DFT results

compound & case & theory & remark & result \\
\hline
a-InGaZnO (In:Ga:Zn = 3:1:2) with one O atom replaced by F & at an O site originally bonded to Zn at 1.96 Å, Zn at 2.05 Å, In at 2.11 Å, In at 2.31 Å, Fermi level at the conduction band minimum, against ½F2 and ½O2 & DFT-r2SCAN & a learned potential made the glass; not checked against measurements; one site in one model & E^f (q = +1) -1.64 eV \\
CH3NC(CH3)NCH adsorbed on Ru/Si-terminated CsCl-type RuSi(110) & - & RPBE//rev-vdW-DF2 & the same calculation in rev-vdW-DF2 missed its lab check & E_form (ref. CH4(g), NH3(g), H2(g)) 6.59 eV \\